Simulation summary

Al3CO2 (P3), no spin by r2SCAN+rVV10 -> V/N 10.3 Å³ per atom
TiSnSi (titanium tin silicide) (P1̄) by r²SCAN -> V/N 19.3 Å³ per atom
Pd₂O(SO₄) (I4₁/a) by r2SCAN+rVV10 -> V/N 11.9 Å³ per atom
PdC (palladium monocarbide) (Fm3̄m) by r²SCAN -> V/N 10.7 Å³ per atom
LuCuO₃ (lutetium copper oxide) (P2₁2₁2₁) by r2SCAN+U -> V/N 11.9 Å³ per atom
Cs2RbScF6 (Fm-3m) by r²SCAN -> V/N 20.6 Å³ per atom
Ti₄VN₄ (titanium vanadium nitride) (I4/m), spin-paired calculation by r²SCAN -> V/N 10.2 Å³ per atom
PbCuO2 (Imma) by r2SCAN+U -> V/N 14.2 Å³ per atom
Mn₂Sc₂S₅ (manganese scandium sulfide) (C2/m) by r2SCAN+rVV10 -> V/N 19.3 Å³ per atom
MgBe₄Se₅ (magnesium beryllium selenide) (Cc) by r2SCAN+rVV10 -> V/N 18.7 Å³ per atom
Bi₂GaSnTe₆ (bismuth gallium tin telluride) (R3̄m) by r2SCAN+rVV10 -> V/N 31.1 Å³ per atom
Mn₂O(PO₄) (C2/c) by HSE -> V/N 11.5 Å³ per atom
Co₂MnO₅(OH) (Cm) by r²SCAN -> V/N 8.3 Å³ per atom
BaW₂O₆ (barium tungsten oxide) (C2/m) by r2SCAN+U -> V/N 15.7 Å³ per atom
InHfSbS₅ (P2₁/m) by r2SCAN+rVV10 -> V/N 25.8 Å³ per atom
Ge₂SiP₄ (C2/m) by r2SCAN+rVV10 -> V/N 21.7 Å³ per atom